Computed values

| formula | symmetry | system | method | remark | surface energy [J/m²] |
|---|---|---|---|---|---|
| BaBeO2 | I-42d | (100) facet | r2SCAN | perhaps lowered by a distortion | 0.25 |
| YAl2Ge2 | P-3m1 | (01-11) surface | r2SCAN | - | 0.77 |